First-principles data

NiAl (space group Pm-3m), (100) biaxial tension, equal in-plane strains, zero out-of-plane normal stress by DFT-r2SCAN (remark: past the first instability in r2SCAN) → effective elastic constant of the slowest sound wave at a biaxial strain of 8% 4.6 GPa, effective elastic constant of the slowest sound wave at a biaxial strain of 12% 1.4 GPa, effective elastic constant of the slowest sound wave at a biaxial strain of 20% 3.0 GPa